{"formula": "monoclinic HfO2 (-111) surface after fluorination (18.3 × 10¹⁴ F atoms/cm²)", "case": "Hf atom (bonded to 4 N, and to 2 F of the surface) of intact adsorbed Hf(NMe2)4, coverage 0.76 per nm²", "xc": "PBEsol ΔSCF on r2SCAN+rVV10 geometries", "remark": "not checked against measurements; the surface is metastable, as it has a lower form; a bond of the surface opens; less sure for a transition metal in a compound", "core-level Hf 4f7/2 binding-energy shift (relative to Hf bonded to 4 N in gaseous Hf(NMe2)4) [eV]": 2.77}